RPBE//r2SCAN+rVV10 gives the removal of one surface atom as AlF3(g) on reorganized amorphous Al2O3 surface with OH termination after HF adsorption to a coverage of 3.6 nm⁻² (1.11 nm^2 surface supercell) (remark: not checked against measurements; a rebuilt layer, which a real surface needn't reach; an upper bound; one patch of a glass that a learned potential made) a removal energy at the easiest site found, with any ligands taken from the surface of 2.85 eV.